First-principles data

Formula & Space group & Case & Method & Remark & Result \\
\hline
Co2Cu5 & C2/m & (100) surface, 8.2 Å film & optPBE-vdW & doubtful: it includes the strain energy of another functional's geometry & surface energy 1.80 J/m2 \\
Na2Se4SiZn (1 0 0) & #82 & film thickness 13.3 Å & PET-MAD-S 1.6 (machine-learned potential) & - & surface energy 0.30 J/m2 \\
Ag2AsSbSr (1 0 0) & #129 & film thickness 9.2 Å & MS1 & - & density of states within about 0.2 eV of the Fermi level 0.512 states/eV per atom \\
Pb2SnS2Se & P-3m1 & (11-20) surface, 8.4 Å film & GGA-PBEsol & - & electron affinity 3.53 eV \\